DFT results

According to DFT-HSE06, N on O's site in amorphous In-Ga-Zn oxide (In:Ga:Zn = 1:4:1) (at an O site originally bonded to Ga at 1.87 Å, Ga at 2.10 Å, In at 2.18 Å) (remark: a learned potential made the glass; not checked against measurements, and a related check on crystals missed; a single hole may be bound too weakly; one site in one model) has an effective correlation energy U of 1.19 eV. At the HSE06 (relaxed in HSE06) level, oxygen interstitial in a-Ga2O3 (at a site where it rests at charge 0 as a peroxide ion, with O bonded to Ga at 1.93 Å, Ga at 1.95 Å, and O bonded to Ga at 1.93 Å) (remark: a learned potential made the glass; not checked against measurements, and a related check on crystals missed; one site in one model) shows an effective correlation energy U of -0.42 eV. According to DFT-r2SCAN, an O vacancy in the near-interface region of SiO2 on polar-face GaN (interface 2 between GaN (N face, (000-1)) and amorphous SiO2, 1.4 Å into the SiO2, 2 Si nearest neighbours) (remark: one site in one model; includes a wider rearrangement of the stack; not converged with the cell's size; the same calculation in HSE06 missed its lab check) has an effective correlation energy U_eff at charge state +1 of -2.36 eV. According to HISS, the O2 interstitial in melt-quenched amorphous InGaZnO4 (quench rate: 3 K/ps) (mean over sites beside voids) (remark: a learned potential made the glass; not checked against measurements, and a related check on crystals missed) has an effective correlation energy U of 0.24 eV.